one Mo atom adsorbed on two W monolayers grown pseudomorphically on Ta(110) | r²SCAN+rVV10 (remark: the added element's arrangement is assumed) | shortest adatom–W bond length at the saddle point of the hop with the lowest activation energy 2.38 Å | perpendicular height at the transition state for the most favourable hop, referenced to the clean surface's highest atom 1.84 Å | Bader charge at the saddle point of the lowest-barrier hop -0.05 e | Hirshfeld spin moment (absolute value) of the diffusing adatom at the top of the lowest hopping barrier 0.00 μB
individual W adatom on the (100) face of tungsten | r²SCAN+rVV10 (remark: probably depends on the cell's size; the slab's magnetism may be an artefact) | shortest adatom–W bond length at the saddle point of the hop with the lowest activation energy 2.37 Å | perpendicular height at the transition state for the most favourable hop, referenced to the clean surface's highest atom 0.89 Å | Bader charge at the saddle point of the lowest-barrier hop -0.30 e | Hirshfeld spin moment (absolute value) of the diffusing adatom at the top of the lowest hopping barrier 0.02 μB